Simulation summary

Crystal; Symmetry; Case; Theory; Remark; Result
Sb-substituted NbSi₂(101̄2) (Si-terminated, one Si → Sb, site depth 4.1 Å); -; -; BEEF-vdW on rescaled rev-vdW-DF2 geometries; the same calculation in rev-vdW-DF2 missed its lab check on pure metals; substitution energy (Sb taken from gaseous SbH3 minus 3/2 H2, Si returned to solid Si) 0.13 eV
CW₂; P3̄1m; H interstitial defect, another low-lying site, H displaces C and occupies its site, adjacent to 6 W (host C off the lattice sites), 0.42 Å from the nearest ideal C site; r²SCAN; not checked against measurements; "relative energy (above r2SCAN's most stable site, which has H next to 6 W and 2 C; without zero-point energy) 0.25 eV"
bare Ru(0001) slab; -; Si atom (bonded to C and 3 Cl) of intact adsorbed Si(nPr)Cl3, 0.99 nm⁻² coverage; PBEsol ΔSCF on r2SCAN+rVV10 geometries; "not checked against measurements; at best metastable, as a reacted form is lower"; core-level Si 2p3/2 binding-energy shift (relative to Si bonded to C and 3 Cl in gaseous Si(nPr)Cl3, after adding the adsorbate-free surface's work function) -1.10 eV
a free-standing (111) film of 2 cation layers cut from polar orthorhombic (Pca21) Hf0.5Zr0.5O2; -; polar axis c, Hf and Zr in alternate planes, with 4 H2O taken up on each face per 45 Å² cell; LDA on r2SCAN+rVV10 geometries; "not checked against measurements; some molecules are loosely bound and turn easily; sensitive to the arrangement of H"; vacuum level at the polarization's positive face minus that at its negative face -0.22 eV
ScBr₂* → ScBr* + Br* on Al/Sc-terminated Al₃Sc(111); -; -; rev-vdW-DF2; this method missed its lab check; activation barrier from the adsorbed reactant 0.92 eV
TMS-functionalized α-cristobalite SiO₂(101) with 2.4 O-TMS and 2.4 OH per nm²; -; "C atom (in C4F6; bonded to F and 2 C, and to Si of the surface) of reacted hexafluorobutadiene (turned into C5H3F6 (with CH3 from the slab, on Si)), 0.61 nm⁻² coverage"; r2SCAN on r2SCAN+rVV10 geometries; "one of several forms of this termination; other products may be lower"; "Bader charge of C (ground state) 0.06 e; Bader charge of C (with the core hole, counting its charge) -0.64 e; adsorbate's gain of Bader electrons with the core hole (which overstates the charge transfer) 0.35"
Si; -; substitutional Cd dopant, charge -1, spin 1/2, about Cs symmetry, nucleus: Si with 4 Si at 2.36 Å, 3.72 Å from the atom with the most spin, mean of 2 alike; HSE; sensitive to the k-mesh; "net spin on the atom (in its Voronoi cell) 0.035 electrons; net s spin on the atom (in its PAW sphere) 0.003 electrons; net p spin on the atom (in its PAW sphere) 0.014 electrons; net d spin on the atom (in its PAW sphere) 0.001 electrons"
α-AlF3(01-12) with one added AlF3 unit; -; ligand transfer F* + GaCl3 → Cl* + GaFCl2, which hands Cl to the added Al atom (originally bonded to 5 F), 1.92 nm² cell; rev-vdW-DF2//r2SCAN+rVV10; "r2SCAN+rVV10 missed its lab check on barriers; a higher saddle may lie on the way; a lower path may exist; the barrier may be largely the molecule's release from another site"; "activation barrier (from the adsorbed state) 1.79 eV; transition-state energy (relative to the separated reactants) 0.23 eV; reverse barrier (from the adsorbed products) 0.83 eV; overall barrier (largest rise from any state to a later one, desorption included) 2.22 eV"
iodine transfer from adsorbed SiH₂I₂ to the Si-terminated (101̄1) surface of hexagonal MoSi₂ to form adsorbed SiH₂I; -; -; rev-vdW-DF2; "not checked against measurements; the surface itself rearranges"; reaction energy (each species adsorbed separately) -1.32 eV
the 180° domain wall on (11-20) in wurtzite MgSe; -; the armchair inversion boundary, at +3% biaxial strain across the polar axis; r2SCAN+rVV10; "not checked against measurements; small changes of the gap are unreliable"; "computed band gap (of a single domain, on the supercell's k-mesh) 3.0 eV; computed band gap (with the walls, on the supercell's k-mesh) 2.9 eV; valence band edge relative to a single domain's 0.05 eV; conduction band edge relative to a single domain's 0.00 eV"
amorphous indium gallium zinc oxide with an atomic ratio of In:Ga:Zn = 2:1:2; -; "In atom (with a share of the trapped electrons; neighbours O at 2.16, 2.20, 2.25, 2.27 and 2.28 Å; nearest metal Ga at 2.98 Å; 1.94 Å from the defect) at an O vacancy (charge 0; the missing O was bonded to 2 In and 2 Zn; nearest metals Zn at 1.6 Å, Zn at 1.7 Å, In at 1.9 Å, In at 2.6 Å and Ga at 3.4 Å)"; r2SCAN ΔSCF; "not checked against measurements; a learned potential made the glass"; core-level In 3d binding-energy shift (relative to its element's mean in the defect-free film) -0.17 eV
H_O in a-InGaO (In:Ga = 1:5); -; avg. over sites; DD-PBE0; "a learned potential made the glass; not checked against measurements"; "reaction energy per H of filling the vacancy from H2 gas (negative if favourable) (charge 0 when empty and +1 when filled, Fermi level at the conduction band minimum) 0.44 eV; reaction energy per H of filling the vacancy from H2 gas (negative if favourable) (charge +2 when empty and +1 when filled, Fermi level at the conduction band minimum) -1.45 eV"
the gas-phase ligand exchange Rh(acac)3 + AlH3 → RhH(acac)2 + AlH2(acac); -; acac: acetylacetonate; transition-state theory with Eckart tunneling on ωB97M-V//ωB97X-D3(BJ); not checked against measurements; "log10 of the reaction probability per collision (100 °C, high-pressure limit) -9.2; log10 of the reaction probability per collision (200 °C, high-pressure limit) -8.1; log10 of the reaction probability per collision (300 °C, high-pressure limit) -7.3; log10 of the reaction probability per collision (400 °C, high-pressure limit) -6.7"
gas-phase ion-pair formation e⁻ + GaMe2(hfac) → GaMe2⁺ + hfac⁻ + e⁻; -; hfac: hexafluoroacetylacetonato; PBE0-D3(BJ)//ωB97X-D3(BJ); not checked against measurements; thermochemical threshold energy at 0 K 6.73 eV
Cl-transfer step from adsorbed SiCl₄ to the Co(0001) surface, SiCl₄* → SiCl₃* + Cl*; -; -; harmonic transition-state theory on optB88-vdW//rev-vdW-DF2; "the same calculation in rev-vdW-DF2 missed its lab check on barriers; DFT didn't follow the whole path"; "log10 of the forward rate constant in s⁻¹ (200 °C) 7.0; log10 of the forward rate constant in s⁻¹ (300 °C) 8.0; log10 of the forward rate constant in s⁻¹ (400 °C) 8.7; log10 of the backward rate constant in s⁻¹ (300 °C, per site at unit coverages) -6.0; log10 of the reaction probability per collision from the gas (300 °C) -3.2"
interstitial O in amorphous In-Ga-Zn oxide (In:Ga:Zn = 1:3:2); -; at a site where it rests at charge 0 as a peroxide ion, with O bonded to Ga at 1.96 Å, Zn at 2.13 Å, and O bonded to Ga at 1.94 Å, Ga at 2.19 Å; HSE; "a learned potential made the glass; not checked against measurements, and a related check on crystals missed; the RPA puts such levels lower in energy; one site in one model"; transition level below conduction band (0/-2) 1.06 eV
InGaZnO₄ in the amorphous phase; -; "O atom (bonded to 1 In and 2 Ga; 3.20 Å from the defect) at an O vacancy (charge 0; the missing O was bonded to 3 In and 1 Ga; nearest metals Ga at 1.4 Å, In at 1.9 Å, In at 2.2 Å, In at 2.6 Å and Ga at 3.4 Å)"; r²SCAN; "such values missed their lab check; a learned potential made the glass"; "quadrupole coupling C_Q of ¹⁷O 2.85 MHz; field-gradient asymmetry η 0.75"
substitutional Nb at the W site in a freestanding 2H-WS₂ monolayer under a tensile biaxial strain of 2%; -; -; r2SCAN+rVV10; such values missed their lab check; "transition level above valence band (+1/0) -0.29 eV; transition level below conduction band (+1/0) 1.76 eV; transition level relative to the vacuum level (+1/0) -6.10 eV; transition level above valence band (0/-1) 0.51 eV; transition level below conduction band (0/-1) 0.96 eV; transition level relative to the vacuum level (0/-1) -5.31 eV"
antipolar orthorhombic (Pbca) ZrO₂ doped with 9.38 cat.% Ge; -; zero pressure, one Zr₂₉Ge₃O₆₄ SQS; r2SCAN+rVV10; -; "mean Bader charge of Ge 2.49 e; mean Bader charge of Zr 2.69 e; mean Bader charge of O -1.34 e"
Ni₂Si (001) surface; Pnma; outer planes as cut: Si/Ni/Ni/Si at depths of 0.0/0.4/1.2/1.6 Å, axes: 5.0 × 3.7 × 7.0 Å; rev-vdW-DF2; not checked against measurements; "surface energy (at mid-range chemical potentials) 2.2 J/m2; surface energy (Si-poor limit) 2.3 J/m2; surface energy (Si-rich limit) 2.0 J/m2"
an extra Mo atom in amorphous SiOCN with 11% H; -; charge +1, mean over cells; r²SCAN; the glass is a bond-switching model; "Bader charge of Mo (at the transition state of migration) 0.94 e; net spin moment (at the transition state of migration) 3.7 μB; distance from Mo to its nearest atom (at the transition state of migration) 2.13 Å; strain energy of the glass (at the transition state of migration) 1.70 eV"
SnO2 (P42/mnm) with Ta on 3.12% of the Sn sites (8.6×10²⁰ cm⁻³); -; periodic array of neutral dopants, at the undoped r2SCAN lattice, no spin-orbit coupling; LAK on r2SCAN geometries; not checked against measurements; "shift of the valence band edge on doping (aligned at the host's cores) -0.033 eV; spectral weight kept by the valence band edge 98 %; share of the valence band edge on Ta 0.0 %; shift of the conduction band edge on doping (aligned at the host's cores) 0.047 eV; spectral weight kept by the conduction band edge 98 %; share of the conduction band edge on Ta 0.9 %"
amorphous Ta2O5 with 4.7 OH per nm²; -; "reaction [C2H5O]* + HfCl4 → Cl* + [C2H5O]HfCl3 at a full inhibitor layer of ethanol (bound by EtOH + OH* → C2H5O* + H2O; 4.7 per nm²), 1.27 nm² cell"; optB88-vdW//r2SCAN+rVV10; "not checked against measurements; one patch of a glass that a learned potential made; the slab has a lower form"; reaction energy (from the separated reactants to the separated products) 0.08 eV
gas-phase DEA reaction CrI₂ + e⁻ → CrI⁻ + I; -; -; PBE0-D3(BJ)//ωB97X-D3(BJ); "not checked against measurements; a ground state's spin is unsure"; thermochemical threshold energy at 0 K 1.07 eV
lone antimony adatom on monolayer MoS₂; -; -; r2SCAN+rVV10; not checked against measurements; adsorption energy from the free atom (negative if bound) -0.278 eV
amorphous indium gallium zinc oxide with an atomic ratio of In:Ga:Zn = 1:1:2; -; "Ga atom (bonded to 6 O; to 5 O without the defect; 3.96 Å from the defect) at interstitial H (charge -1; as H on metal; nearest metals Zn at 1.7 Å, Zn at 1.7 Å, Ga at 2.5 Å, Zn at 3.0 Å and Ga at 3.2 Å)"; LAK on r2SCAN geometries; "such values missed their lab check; a learned potential made the glass; usually not the lowest form at this charge"; quadrupole coupling C_Q of ⁷¹Ga 10.7 MHz
acac* + CH₃OH* → Hacac* + CH₃O* on Ir(111); -; Hacac: acetylacetone (enol), acac: acetylacetonate; rev-vdW-DF2; "this method missed its lab check; the top lies below the separated reactants or products"; activation barrier from the separately adsorbed reactants 0.09 eV
neutral F atom interacting with a neutral K atom in vacuum; -; lowest-energy state found, ratio of the interatomic potential to the unscreened nuclear repulsion; scalar-relativistic r2SCAN; not checked against measurements; "screening function (0.9 Å apart) 0.0184; screening function (1 Å apart) 0.0128; screening function (1.1 Å apart) 0.00902; screening function (1.2 Å apart) 0.00623; screening function (1.3 Å apart) 0.00388; screening function (1.4 Å apart) 0.00185"
HfSi₂; Cmcm; Hf self-interstitial, interstitial void site, not a split interstitial, lowest-energy configuration found; PBEsol + dilute-defect thermodynamics with r2SCAN vibrations; not checked against measurements; "log10 of the equilibrium concentration per lattice site at 400 °C (stoichiometric crystal) -42.5; log10 of the equilibrium concentration per lattice site at 400 °C (0.2 at.% excess Hf) -33.6; log10 of the equilibrium concentration per lattice site at 400 °C (0.2 at.% excess Si) -46.9"
gas-phase dissociative ionization e⁻ + ZnCl(NEt2) → Zn(NEt2) + Cl⁺ + 2 e⁻; -; -; ωB97M-V//ωB97X-D3(BJ); not checked against measurements; thermochemical threshold energy at 0 K 17.68 eV
bare TiN(100); -; "reaction MoO2Cl2 → MoO2Cl* + Cl* at a full inhibitor layer of trimethoxy(phenyl)silane (bound by SiPh(OMe)3 → SiC8H11O2* + CH3O*; 1.1 per nm²), less one molecule per cell,, 1.78 nm² cell, gas at 10 Pa"; transition-state theory on r2SCAN+rVV10; "not checked against measurements; with estimated vibrations"; "Arrhenius activation energy of the reaction from the adsorbed state (400 °C) 0.70 eV; log10 of the prefactor of the reaction from the adsorbed state in s⁻¹ (400 °C) 13.2; log10 of the rate constant of the reaction from the adsorbed state in s⁻¹ (400 °C) 8.0; log10 of the reverse rate constant in s⁻¹ (400 °C) 9.4; log10 of the forward rate per site in s⁻¹, ignoring the reverse reaction (400 °C) 4.2"
the aqueous cleavage of the Si-O bond of Si(CH2NH2)(OH)2-OSiH3 (a cluster model of a low-k film or a silane's monolayer) by F⁻; -; 3 further explicit waters, etchant at 1 mol/L, associative path; r2SCAN-D4/SMD//B3LYP-D4; this method missed its lab check; "Gibbs energy of the reactant complex relative to the separated reactants (25 °C) -17.8 kJ/mol; Gibbs energy of the first transition state relative to the separated reactants (Si-F forms, 25 °C) 12.6 kJ/mol; Gibbs energy of the intermediate relative to the separated reactants (adduct, 25 °C) 5.9 kJ/mol; Gibbs energy of the second transition state relative to the separated reactants (Si-O breaks, 25 °C) 31.6 kJ/mol; Gibbs energy of the product complex relative to the separated reactants (25 °C) -8.0 kJ/mol"